Simulation summary

## AgInI4 (P2/m), sheet, 1 layer
PET-OMAD-S+D3(BJ) (machine-learned potential) results
cleavage energy: 0.42 J/m^2

## AlBN2 (Cm), neutral B vacancy (site 2 of 3), 36-atom cell
PBE+D3(BJ) results
remark: doubtful: the moment doesn't fit the electron count, so bands are partly filled on this k-mesh
total magnetization of the cell: 1.272 μ_B
highest spin magnetic moment among all atomic sites: 0.412 μ_B

## MgZnSnSiO6 (R3)
PBEsol results
conduction-band effective mass: 0.29 mₑ

## Si1 Sn1, (100) film, t ≈ 11 Å, outermost Si atoms replaced with Ge
PBE results
remark: doubtful
DOS within ~0.2 eV of E_F: 0.385 states/eV per atom